Task: estimate the DFT-HSE06 result for Al on Si's site next to Be on Si's site in 4H-SiC (P63mc) (4H polytype, charge 0, spin 1/2, on the hexagonal site of Si and the quasi-cubic site of Si, about Cs symmetry, nucleus: C with 1 Be at 1.74 Å, 2 Si at 1.85 Å and 1 Al at 2.08 Å, 3.05 Å from the atom with the most spin) (remark: the ground state is unsure; may be spin-contaminated; rough, as it's sensitive to the k-mesh).
Answer: ¹³C isotropic hyperfine parameter a$_{iso}$ -5.95 MHz and ¹³C anisotropic hyperfine parameter b (A∥ = a + 2b) -24.8 MHz

Q: What does PBEsol on HSE06 geometries give for a substitutional Si atom neighboring a vacancy in cubic carbon (C) (No. 227) (charge +1, spin 1/2, about C2h symmetry, nucleus: C with 4 C at 1.53 to 1.54 Å, 2.46 Å from the atom with the most spin, mean of 4 alike)?
A: The ¹³C isotropic hyperfine parameter a$_{iso}$ is 5.48 MHz, the ¹³C anisotropic hyperfine parameter b (A∥ = a + 2b) is 2.54 MHz and the net unpaired spin inside the atomic Voronoi polyhedron is 0.017 electrons.